DFT results

compound	symmetry	method	computed energy band gap [eV]
Hf2ON2	P1	HSE	3.10
C₃H₅N₅	P2₁/c, monoclinic	HSE	4.92
SrSbO₂I	Cmcm, orthorhombic	HSE	3.59
Zn₂SiTe₄	P-42m, tetragonal	HSE	0.53
HfTa₄Nb	P-3m1, trigonal	r²SCAN	0.00
SrMg3Si3	Cmcm	HSE	0.00
CaMg5	F-43m	r²SCAN	0.00
C₁₇H₁₇ClO₄	P-1, triclinic	HSE	3.29
RbLiSnSe₃	P2₁/m, monoclinic	HSE	1.54
Rb₃TaTe₂Se₂	Fmm2, orthorhombic	HSE	2.40
AgIn(SeO₄)₂	C2/m, monoclinic	HSE	2.81
SiTe₃	Pnma, orthorhombic	HSE	0.33
InRuSbO₆	P4₂nm, tetragonal	HSE	2.34
Tl2BaBe2F8	R-3m	HSE	6.10
C₂O₃F₆	P-1, triclinic	HSE	7.40
NiH₂I₂	C2/m, monoclinic	r²SCAN+U+rVV10	1.72
YCrSeO6	P-31c	HSE	3.81
SrPdVO₅	P-1, triclinic	HSE	1.82
Ti2Pd2GaSb	I-42d	HSE	0.82
Cs2Cu2USe4	C2/m	HSE	1.81
Ba₂CoZn₄	I4/mmm, tetragonal	r²SCAN	0.00
Li₃CrF₆	C2/c, monoclinic	HSE	5.85
La2Pt4InAl3	P-4m2	r²SCAN	0.00
CsRbCeBr6	P-31c	HSE	2.61